Computed values

[DFT (r2SCAN)] RuPtGa₂ in P4/mmm: DOS(E_F) = 0.25 per eV per atom
[r2SCAN+rVV10] Rb3MnSc3Te8 in R-3m: DOS(E_F) = 0.24 per eV per atom
[r2SCAN+rVV10] SrCa₂ScSe₄ in P2/m: DOS(E_F) = 0.34 per eV per atom
[DFT (r2SCAN)] Ti₄Pt₅Al in P4/mmm: DOS(E_F) = 0.70 per eV per atom